At the LDA on rescaled PBEsol geometries level, the step edge parallel to [1$\bar{1}$0] between (110) terraces of tungsten disilicide (WSi$_{2}$) (C11b structure, unreconstructed, one layer high) (remark: not checked against measurements; not converged with the slab's thickness or the k-mesh; the unreconstructed terrace may be unstable against steps; not resolved from the numerical error) shows an inverse-square step repulsion constant A (A/w² contribution to the step energy per length at separation w) of -763 meV Å.

According to r2SCAN+rVV10 on rescaled PBEsol geometries, the loosely packed step along the [1$\bar{1}$00] direction on the (0001) facet of titanium (Ti) in P6$_{3}$/mmc, no. 194 (unreconstructed, one layer high) (remark: not checked against measurements; run without spin, though a magnetic state lies lower; fitted to a few narrow terraces) has an inverse-square step repulsion constant A (A/w² contribution to the step energy per length at separation w) of 414 meV Å.

According to RPBE on rescaled PBEsol geometries, the step along [0-11] (that of faces tilted towards (100)) on the (211) surface of W in Im-3m (unreconstructed, one layer high) (remark: not checked against measurements; fitted to a few narrow terraces) has an inverse-square step repulsion constant A (A/w² contribution to the step energy per length at separation w) of -374 meV Å.

At the PBEsol level, the type-B ledge (close-packed, with a triangular microfacet as its riser) on the (111)-oriented surface of nickel disilicide (NiSi$_{2}$) (fluorite structure, unreconstructed, one layer high) (remark: not checked against measurements; not converged with the slab's thickness or the k-mesh; not resolved from the numerical error) shows an inverse-square step repulsion constant A (A/w² contribution to the step energy per length at separation w) of 200 meV Å.